DFT results

Compound, Space group, System, Functional, Vacuum work function [eV]
hexagonal Co₇Ge₄ (101̄1) surface, "P6̄m2, #187", "Ge-terminated, with Co beneath", r2SCAN meta-GGA, 4.75
tetragonal MgCo₂Si (110) surface, "P4/mmm, #123", "MgCo₂Si-terminated, with MgCo₂Si beneath", r2SCAN meta-GGA, 4.36
cubic ordered InSb₀.₂₅As₀.₇₅ (111) surface, "P4̄3m, #215", "terminated by 3 In, with In beneath", r2SCAN+rVV10, 3.85
orthorhombic ScPtP (210) surface, "Pnma, #62", "P-terminated, with Sc beneath", r2SCAN meta-GGA, 3.96
tetragonal Zr₂Si (110) surface, "I4/mcm, #140", "terminated by 2 Zr, with Zr beneath", r2SCAN meta-GGA, 3.30
tetragonal VRhZn (101) surface, "P4/nmm, #129", "terminated by half a plane of Rh, with VZn beneath", r2SCAN meta-GGA, 4.29
monoclinic Ge₃Se₄ (201̄) surface, "C2/m, #12", "Se-terminated, with Ge beneath", r2SCAN meta-GGA, 5.05
Hf3BN2, Immm, "(011) surface, ending in half a plane of Hf over N, Hf and B", r2SCAN meta-GGA, 2.39
orthorhombic ScGa₂ (011) surface, "Imma, #74", "ScGa-terminated, with Ga beneath", r2SCAN meta-GGA, 3.59
pentlandite-type Co₉Se₈ (111) surface, -, "Co-terminated, with 4 Se beneath", r2SCAN meta-GGA, 4.69
cubic Cr₃Co (100) surface, "Pm3̄n, #223", "Cr-terminated, with Cr₂Co beneath", r2SCAN meta-GGA, 3.80
rhombohedral Zr₂CO (011̄2) surface, "R3m, #160", "Zr-terminated, with C, Zr and O beneath", r2SCAN meta-GGA, 4.06